Compound & Space group & System & Theory & Remark & Result \\
\hline
2H-MoS$_2$ & P6$_3$/mmc & carbon substitutional on sulfur paired with a carbon substitutional on sulfur (C$_{S}$–C$_{S}$), 2H polytype, at the measured lattice, charge 0, D3h symmetry, local vibrational mode: the 2nd highest of 5, shared by the defect's C and C, 2-fold degenerate & RPBE & - & wave number within the harmonic approximation 686 cm-1 \\
clean monoclinic ZrO$_2$($\bar{1}$11) slab & - & I atom (bonded to Hf, and to Zr of the surface; I-Hf 2.93 Å, I-surface Zr 3.20 Å) of intact adsorbed HfI4, coverage 0.75 per nm² & HSE06 ΔSCF on r²SCAN+rVV10 geometries & not checked against measurements & I 3d5/2 XPS chemical shift referenced to the I atom bonded to Hf in the free HfI$_4$ molecule -2.29 eV \\
decomposition of *Ir(CH$_2$CHCH$_2$)$_3$ to *Ir(CH$_2$CHCH$_2$)$_2$ and *CH$_2$CHCH$_2$ on NH-modified Ir(111) (NH coverage 5.6 nm⁻²) & - & 1.61 nm² cell & optB88-vdW//rev-vdW-DF2 & the same calculation in rev-vdW-DF2 missed its lab check on clean surfaces' barriers; the layer has a lower arrangement that the search missed; the search may have missed a lower arrangement of the layer; any barrier to entering the layer is left out; no saddle, and the path may rise further & maximum energy along the proposed reaction path, relative to the gas-phase reactant -0.06 eV \\
pristine MgO(100) & - & C atom (bonded to 3 H and N; one of 8 alike) of intact adsorbed Hf(NMe2)4, coverage 0.71 per nm² & PBEsol ΔSCF on r²SCAN+rVV10 geometries & not checked against measurements & C 1s core-level shift (CLS) vs. C bonded to 3 H and N in gas-phase TDMAH, averaged over 8 such atoms -0.92 eV \\
near-interface V_Ge in a SiO$_2$/Si$_{0.5}$Ge$_{0.5}$(001) stack (Si$_{0.5}$Ge$_{0.5}$ strained to the Si lattice) & - & 2.0 Å into the Si0.5Ge0.5 from interface 2, at a site bonded to 1 Ge + 3 Si & HISS & one site in one model; one charge is only metastable; a nearby site is lower; a lower state of another sort isn't counted; the defect moves or rebonds away from this site; includes a wider rearrangement of the stack; not converged with the cell's size; the same calculation in HSE06 missed its lab check & thermodynamic charge-state transition energy (-1/-2) from the valence band top of Si$_{0.5}$Ge$_{0.5}$ 1.19 eV \\
beta-Si3N4 & P63/m & Pd on Si's site, charge -3, spin 1/2, about C1 symmetry, nucleus: N with 3 Si at 1.68 to 2.12 Å and 1 Pd at 2.06 Å, 2.06 Å from the atom with the most spin & DD-PBE0 on HSE06 geometries & - & ¹⁴N isotropic hyperfine coupling constant 0.98 MHz; dipolar hyperfine coupling T of ¹⁴N (A∥ = A$_{iso}$ + 2T) 2.11 MHz; ¹⁴N nuclear quadrupole coupling constant 1.12 MHz; site spin magnetisation (Voronoi-cell integration) 0.029 electrons \\
4H-SiC & - & molybdenum interstitial (Mo$_{i}$), 4H polytype, charge +1, spin 1/2, about C3v symmetry, nucleus: Si with 4 C at 1.88 to 1.89 Å, 3.67 Å from the atom with the most spin, mean of 3 alike & HSE06 & - & site spin magnetisation (Voronoi-cell integration) 0.005 electrons; site-projected net spin of s character (PAW sphere) 0.001 electrons; local p-channel spin population (PAW-sphere projection) 0.003 electrons \\
single Co adatom on one pseudomorphic layer of Cu grown on Pt(111) & - & - & transition-state theory on RPBE with r²SCAN+rVV10's prefactor & not checked against measurements; it's partly embedded in the top layer; the added element's arrangement is assumed; only a scale, as the barrier is under 3 kT & adatom hop rate per path along the easy diffusion direction at 25 °C 6.6e+11 s⁻¹; adatom hop rate per path along the easy diffusion direction at 100 °C 9.7e+11 s⁻¹; adatom hop rate per path along the easy diffusion direction at 250 °C 1.5e+12 s⁻¹; adatom hop rate per path along the easy diffusion direction at 400 °C 1.9e+12 s⁻¹ \\
N on O's site in amorphous Ga-Zn oxide (Ga:Zn = 5:1) & - & mean over sites & HSE06 (relaxed in HSE06) & a learned potential made the glass; not checked against measurements, and a related check on crystals missed & reaction energy E$_r$ for occupying the vacant O site from ½N$_2$ (charge state going from 0 to -1, electron chemical potential at the CBM, negative if downhill) -0.64 eV \\
[Mn(C$_2$H$_8$N$_2$)(OH)(H$_2$O)$_2$]+ in aqueous media & - & distorted trigonal bipyramidal, sextet, ligand bound by 2 amine N; ligand, in any protonation state: ethylenediamine & B3LYP-D4/C-PCM with no outer waters & - & maximum harmonic vibrational wavenumber 3834 cm-1 \\
amorphous InGaZnO4 & - & O atom (bonded to 2 In and 1 Ga; 3.69 Å from the defect) at an O vacancy with one H 4.2 Å away (charge -1; as H on metal; the missing O was bonded to 2 In, 1 Ga and 1 Zn; the metals nearest to the vacant site are In at 1.6 Å, In at 2.0 Å, Zn at 2.2 Å, Ga at 3.3 Å and Ga at 3.4 Å) & HSE06 on r²SCAN geometries & such values missed their lab check; a learned potential made the glass; metals trap two of the electrons, and in HSE06 such forms are almost never as stable as charge +1; the sign means little, as η is near 1 & ¹⁷O C_Q -3.87 MHz \\
aqueous Si(SiH$_3$)$_3$–Cl + F⁻ reaction (Si–Cl scission, cluster model of Si after halogen etching) & - & 1 further explicit water, etchant at 1 mol/L, associative path & ωB97M-V/SMD//B3LYP-D4 & this method missed its lab check; no saddle was found, so a constrained structure stands in for it; with so few waters the separated reactants lie too high, so the etchant seems too reactive & electronic energy of transition state 1 (silicon–fluorine bond formation) referenced to the infinitely separated reactants -23.5 kJ mol⁻¹; ΔE(TS2, Si–Cl cleavage) relative to separated reactants -115.0 kJ mol⁻¹ \\
gaseous SePh2 & - & name: diphenylselenium & binary-encounter-Bethe (BEB) theory on Hartree-Fock orbitals with an ωB97M-V threshold & not checked against measurements & 50 eV total electron ionisation (EI) cross-section 27.5 Å²; 70 eV total electron ionisation (EI) cross-section 28.9 Å²; 100 eV total electron ionisation (EI) cross-section 27.8 Å²; 200 eV total electron ionisation (EI) cross-section 21.8 Å²; 500 eV total electron ionisation (EI) cross-section 12.7 Å²; 1000 eV total electron ionisation (EI) cross-section 7.64 Å² \\
the reaction Al(CH3CH(CH2)CH3)2(Me-amd)* → Al(CH3CH(CH2)CH3)2* + Me-amd* on Al/Cu-terminated η2-CuAl(001) (axes b < c < a) & - & Me-amd: N,N'-dimethylacetamidinate & optB88-vdW//rev-vdW-DF2 & the same calculation in rev-vdW-DF2 missed its lab check; no saddle, as the path falls straight to the products & maximum energy along the proposed reaction path, relative to the adsorbed reactant 0.04 eV; maximum energy along the proposed reaction path, relative to the gas-phase reactant -2.23 eV \\
anatase TiO$_2$/HfO$_2$ (100) superlattice & - & 3 and 1 cation planes in turn, stress-free, space group P21/m, the ideal anatase cell's axes & PBEsol on r²SCAN+rVV10 geometries & not checked against measurements & avg. Ti Born effective charge (BEC, aa component) 6.35 e; mean Born charge of titanium in the b direction 6.28 e; ⟨Z*$_{cc}$⟩ of Ti 5.49 e; avg. Hf Born effective charge (BEC, aa component) 5.99 e; mean Born charge of hafnium in the b direction 5.35 e; ⟨Z*$_{cc}$⟩ of Hf 5.37 e \\
the aqueous oxidation of the Si-H bond of Si(SiH3)(SnH3)(OH)-H (a cluster model of SiGeSn) by H2O2 & - & 3 further explicit waters, etchant at 1 mol/L, one-step oxidation & ωB97M-V/SMD//B3LYP-D4 & this method missed its lab check; a lower path may exist & activation free energy at 25 °C (largest rise from the reactants or any earlier minimum) 135.2 kJ mol⁻¹; log10(k$_{Eyring}$/s⁻¹) per bond at 25 °C with 1 mol/L etchant -10.9; decimal logarithm of the second-order Eyring rate coefficient per bond in dm³ mol⁻¹ s⁻¹ at 25 °C and infinite dilution -10.9 \\